{"compound": "Mg₂Zn₂Se₃Te", "space_group": "No. 8", "method": "WC", "theoretical VBM–CBM gap [eV]": 0.96}
{"compound": "B₅N₂P₂As", "space_group": "No. 119", "method": "BEEF-vdW", "softest optical mode frequency at q = 0 (negative if unstable) [cm^-1]": 158.7}
{"compound": "AuPd", "space_group": "Pmmn", "method": "vdW-DF3-opt2", "mean atomic volume [Å³/atom]": 16.2}
{"compound": "TaNbMo8", "space_group": "P-1", "method": "r2SCAN meta-GGA", "N(E) within ~0.4 eV of E_F [states/eV per atom]": 0.483, "max. Γ phonon freq. (computed cell) [cm^-1]": 266.8, "mixing enthalpy with respect to I4/m TaMo₄ and I4/m NbMo₄ [meV/atom]": 0.021}